Computed values

- BaMo4As3 (space group P4/mmm): r2SCAN ρ 7.61 g/cm³, cohesion energy 4.36 eV per atom, electronic density of states at the Fermi level N(E_F) 0.63 per eV per atom
- monoclinic BaLa3Pr2Ni6 intermetallic (space group No. 11): r2SCAN ρ 6.88 g/cm³, signed distance to the hull of all other phases (positive above) 53 meV atom⁻¹, electronic density of states at the Fermi level N(E_F) 0.72 per eV per atom
- orthorhombic ScO2H (space group No. 62): r2SCAN+rVV10 ρ 3.09 g/cm³, signed distance to the hull of all other phases (positive above) 15 meV atom⁻¹, cohesion energy 5.91 eV per atom [expt.: ScO2H (orthorhombic, Cmcm): density = 3020 kg/m³, or 3.02 g/cm³]
- double perovskite Ba2ScTaO6 (space group Fm-3m): r2SCAN ρ 7.09 g/cm³, signed distance to the hull of all other phases (positive above) -103 meV atom⁻¹, cohesion energy 6.81 eV per atom